Calculated properties

Compound, Case, Functional, Remark, Average static dielectric constant, a-axis static dielectric constant, Zero-frequency dielectric constant for E ∥ b, c-axis static κ
perovskite SrTiO3 with 3 Y for Sr and 3 Al for Ti in 8 formula units, "one quasi-random cell, stress-free, space group P1, pseudocubic axes a ≤ b ≤ c, single domain at 0 K and fixed strain", r2SCAN+rVV10 with PBEsol's Born charges and ε∞, "this method missed its lab check; the cell is polar, so this may be a frozen ferroelectric's response; omits the quantum motion that keeps real SrTiO3 non-polar", 71.0, 98.1, 73.1, 41.7